At the r²SCAN level, the Ti<sub>Hf</sub>–H<sub>i</sub> pair in o-hafnia in Pca2<sub>1</sub> (charge +2, C1 symmetry, local vibrational mode: the 3rd highest of 3, a bend or wag of H across its bond to O) (remark: may lie within the host's longitudinal optical band) shows a kinetic energy distribution (KED) fraction for the H atom in the defect of 0.75, a modal KE fraction (O neighbour, 0.97 Å from defect H) of 0.04 and a fraction of the mode's kinetic energy on a Ti atom 2.33 Å from the defect's H atom of 0.02.